Calculated properties

| formula | case | functional | remark | harmonic Gibbs free energy of adsorption at 10 Pa and 200 °C [eV] | harmonic Gibbs free energy of adsorption at 10 Pa and 300 °C [eV] | harmonic Gibbs free energy of adsorption at 10 Pa and 400 °C [eV] |
|---|---|---|---|---|---|---|
| SiF$_2$I$_2$ on the Si-terminated IrSi(011) surface (axes b < a < c) | - | optB88-vdW//rev-vdW-DF2 | the same calculation in rev-vdW-DF2 missed its lab check on binding energies | 0.58 | 0.84 | 1.09 |
| AlClI$_2$/γ-TiAl(110) (Al-terminated) | - | RPBE//rev-vdW-DF2 | the same calculation in rev-vdW-DF2 missed its lab check on binding energies | 0.07 | 0.34 | 0.61 |
| C2H2 adsorbed on Si-terminated tetragonal MoSi2(112) | - | rev-vdW-DF2 | this method missed its lab check on binding energies | -1.02 | -0.76 | -0.49 |
| WO2Br adsorbed on W(110) | - | RPBE//rev-vdW-DF2 | the same calculation in rev-vdW-DF2 missed its lab check on binding energies | -2.45 | -2.15 | -1.85 |
| MoF6 adsorbed on Mo(111) | - | RPBE//rev-vdW-DF2 | the same calculation in rev-vdW-DF2 missed its lab check on binding energies | -1.59 | -1.39 | -1.19 |
| CHCCHO(ads) on Cu(111) | - | RPBE//rev-vdW-DF2 | the same calculation in rev-vdW-DF2 missed its lab check on binding energies | 0.69 | 0.97 | 1.25 |
| atomic I adsorbed on Si-terminated tetragonal WSi2(112) | - | r²SCAN+rVV10//rev-vdW-DF2 | the same calculation in rev-vdW-DF2 missed its lab check on binding energies | -1.85 | -1.65 | -1.45 |
| HCN(ads) on Rh(111) | - | optB88-vdW//rev-vdW-DF2 | the same calculation in rev-vdW-DF2 missed its lab check on binding energies | -0.20 | 0.06 | 0.31 |
| Al(CH$_3$CH(CH$_2$)CH$_3$)Cl$_2$/Al$_3$Ta(110) (Al-terminated) | - | optB88-vdW//rev-vdW-DF2 | the same calculation in rev-vdW-DF2 missed its lab check on binding energies | -0.77 | -0.49 | -0.20 |
| Al(Me-amd)(CH3)2 adsorbed on Al/Ir-terminated IrAl(110) | Me-amd: N,N'-dimethylacetamidinate | r²SCAN+rVV10//rev-vdW-DF2 | the same calculation in rev-vdW-DF2 missed its lab check on binding energies | -0.50 | -0.15 | 0.19 |
| cyclo-CH$_2$CH$_2$CH$_2$CH$_2$CH$_2$CH$_2$CHCH adsorbed on Ir(111) | - | r²SCAN+rVV10//rev-vdW-DF2 | the same calculation in rev-vdW-DF2 missed its lab check on binding energies | -0.64 | -0.36 | -0.08 |
| adsorbed SiI$_3$OC(CH$_3$)(CHC(CH$_3$)(O)) on PtSi(011) (Si termination, lattice parameters b < a < c) | - | optB88-vdW//rev-vdW-DF2 | the same calculation in rev-vdW-DF2 missed its lab check on binding energies; a lower, chelated state may have been missed | -1.36 | -1.03 | -0.71 |
| SiI$_2$ adsorbed on C49 TiSi$_2$(021) with Si termination (a < c < b setting) | - | rev-vdW-DF2 | this method missed its lab check on binding energies; an adsorbate has partly split; some starts fell apart, so it may be short-lived | -1.01 | -0.74 | -0.48 |
| EtCpH adsorbed on Al-terminated RuAl(100) | EtCpH: 1-ethylcyclopentadiene | optB88-vdW//rev-vdW-DF2 | the same calculation in rev-vdW-DF2 missed its lab check on binding energies | -0.17 | 0.12 | 0.41 |
| MoOCl surface species on a Mo$_3$Si(110) slab with silicon termination | - | optB88-vdW//rev-vdW-DF2 | the same calculation in rev-vdW-DF2 missed its lab check on binding energies | -3.64 | -3.35 | -3.07 |
| Al(CH3CH(CH2)CH3)2(CH2CHCH2) adsorbed on Al/Ni-terminated NiAl(110) | - | optB88-vdW//rev-vdW-DF2 | the same calculation in rev-vdW-DF2 missed its lab check on binding energies; some starts fell apart, so it may be short-lived | -0.08 | 0.22 | 0.52 |
| Ru(0001) with adsorbed RuF3 | - | optB88-vdW//rev-vdW-DF2 | the same calculation in rev-vdW-DF2 missed its lab check on binding energies; some starts fell apart, so it may be short-lived | -3.00 | -2.70 | -2.40 |
| Cu(P(CH3)3)(acac) adsorbed on Al-terminated θ-CuAl2(001) | acac: acetylacetonate | rev-vdW-DF2 | this method missed its lab check on binding energies; a bond is so stretched that an adsorbate may be little more than its pieces | -2.12 | -1.78 | -1.45 |
| atomic bromine adsorbed on Al-terminated Al$_3$Ti(110) | - | RPBE//rev-vdW-DF2 | the same calculation in rev-vdW-DF2 missed its lab check on binding energies | -1.86 | -1.66 | -1.46 |
| TiBr$_3$(ads) on TiSi(210) (Si-term., b < c < a) | - | optB88-vdW//rev-vdW-DF2 | the same calculation in rev-vdW-DF2 missed its lab check on binding energies | -1.89 | -1.61 | -1.33 |
| Ta((CH3)3CN)(N(CH3)2)3 adsorbed on Si-terminated TaSi2(10-12) | - | r²SCAN+rVV10//rev-vdW-DF2 | the same calculation in rev-vdW-DF2 missed its lab check on binding energies | -0.71 | -0.34 | 0.02 |
| CoCl$_2$ adsorbate on the Co/Si-terminated CoSi(100) facet | - | r²SCAN+rVV10//rev-vdW-DF2 | the same calculation in rev-vdW-DF2 missed its lab check on binding energies; the slab's lower magnetic state isn't used | -2.05 | -1.77 | -1.49 |
| adsorbed Al(CH$_3$CH(CH$_2$)CH$_3$)Cl$_2$ on the mixed Al–Co-terminated (110) facet of CoAl | - | rev-vdW-DF2 | this method missed its lab check on binding energies; some starts fell apart, so it may be short-lived | -0.66 | -0.38 | -0.10 |
| cyclo[CH$_2$CH$_2$CH$_2$CHCH] adsorbate on CsCl-type RuSi(110), Ru/Si-terminated | - | optB88-vdW//rev-vdW-DF2 | the same calculation in rev-vdW-DF2 missed its lab check on binding energies | 0.32 | 0.60 | 0.87 |
| CH3CH(CH3)OH adsorbed on Ni(111) | - | optB88-vdW//rev-vdW-DF2 | the same calculation in rev-vdW-DF2 missed its lab check on binding energies | 0.43 | 0.68 | 0.92 |
| CH$_2$CCCCH$_2$ adsorbed on the ScSi (010) face terminated by scandium and silicon (c axis shortest, b axis longest) | - | rev-vdW-DF2 | this method missed its lab check on binding energies | -2.04 | -1.76 | -1.48 |
| HCN surface species on a NbSi$_2$(10$\bar{1}$2) slab with silicon termination | - | r²SCAN+rVV10//rev-vdW-DF2 | the same calculation in rev-vdW-DF2 missed its lab check on binding energies | -1.00 | -0.73 | -0.46 |
| cyclo[CH(CH3)CH2CH2CH2CH2] adsorbed on Si-terminated ZrSi2(021) (axes c < a < b) | - | r²SCAN+rVV10//rev-vdW-DF2 | the same calculation in rev-vdW-DF2 missed its lab check on binding energies | 0.72 | 0.97 | 1.21 |
| HI adsorbate on the Al/Rh-terminated RhAl(110) facet | - | r²SCAN+rVV10//rev-vdW-DF2 | the same calculation in rev-vdW-DF2 missed its lab check on binding energies; some starts fell apart, so it may be short-lived | 0.31 | 0.53 | 0.74 |
| Ta((CH3)3CN)(N(CH3)2)3 adsorbed on N-terminated ε-TaN(10-11) | - | rev-vdW-DF2 | this method missed its lab check on binding energies; some starts fell apart, so it may be short-lived | -2.12 | -1.75 | -1.37 |
| CH$_2$CCH$_2$ surface species on a NiSi$_2$(111) slab with silicon termination | - | r²SCAN+rVV10//rev-vdW-DF2 | the same calculation in rev-vdW-DF2 missed its lab check on binding energies | -0.92 | -0.63 | -0.35 |
| Si$_2$Cl$_6$(ads) on HfSi(210) (Si-term., b < c < a) | - | optB88-vdW//rev-vdW-DF2 | the same calculation in rev-vdW-DF2 missed its lab check on binding energies; a pose with a barely broken bond is lower; some starts fell apart, so it may be short-lived | -0.32 | -0.05 | 0.22 |